Computed values

formula, space group, method, mean density of states in a window of roughly ±0.4 eV centred on E_F [states/eV per atom]
Sr4Ir2Pt2C3N, Fmmm, r²SCAN+SOC, 0.344